Calculated properties

Formula  Case  Method  Remark  Transition level above valence band of amorphous In2O3 (+3/+2) [eV]
Hf on In's site with added H near the interface of amorphous HfO2 on amorphous In2O3  3.0 Å into the amorphous In2O3 from interface 1  DFT-HSE06  one site in one model; a metastable level; the glass itself may hold the carrier; this method missed its lab check  0.09